Simulation summary

With DFT-r2SCAN, we obtain for Mg2Pd2Pt4P [I4/mmm, tetragonal] a plasma frequency of 3.89 eV, a rms Fermi velocity of 4.67 ×10⁵ m/s, a resistivity times mean free path of 17.1 ×10⁻¹⁶ Ω m², a lowest plasma frequency of 3.85 eV, a highest plasma frequency of 3.98 eV and a resistivity times mean free path along best axis of 16.7 ×10⁻¹⁶ Ω m². Calculations on C17H20O [Cc, monoclinic] with r2SCAN+rVV10 yield a hole mass (along b) of 14 m_e and a hole mass (at 3° from the normal to the ab plane) of 17 m_e. Calculations on ordered Ga0.5Al1.5O3 [P-1, triclinic] with DFT-r2SCAN yield an electron density of states mass of 0.38 m_e, an effective density of conduction states at 300 K of 5.9e+18 per cm³, a distance to the next conduction band of 2.21 eV, a hole mass of 3.4 m_e, a hole density of states mass of 4.2 m_e and an effective density of valence states at 300 K of 2.2e+20 per cm³. Calculations on HfZr2NiAu2Al3 [Amm2] with DFT-r2SCAN yield a resistivity times mean free path along worst axis of 64.2 ×10⁻¹⁶ Ω m².